r2SCAN on HSE06 geometries gives a vacancy on the Ga sublattice next to substitutional S on the As site in zincblende GaAs [F-43m] (charge 0, spin 1, about Cs symmetry, nucleus: Ga with 4 As at 2.44 to 2.47 Å, 2.44 Å from the atom with the most spin, mean of 2 alike) (remark: the ground state is unsure) an integrated spin magnetization in the atom's Voronoi volume of 0.010 electrons.